Within r2SCAN+rVV10//rev-vdW-DF2, the reaction CH3C(O)2CHC(CH3)O* → CH3C(O)2CHC(CH2)O* + H* on Ru(10-11) (remark: not checked against measurements) is found to have an energy change of the surface reaction, each species adsorbed on its own of -0.60 eV.